## ScZn₃ [Pnma]
DFT-r2SCAN results
states at the Fermi level per eV per atom of its element (Sc 3d): 1.00
states at the Fermi level per eV per atom of its element (Zn 3d): 0.009

## Hf₆MnBi₂ [P6̄2m]
DFT-r2SCAN results
states at the Fermi level per eV per atom of its element (Hf 5d): 0.46
states at the Fermi level per eV per atom of its element (Mn 3d): 0.42
states at the Fermi level per eV per atom of its element (Bi 6s): 0.003
states at the Fermi level per eV per atom of its element (Bi 6p): 0.040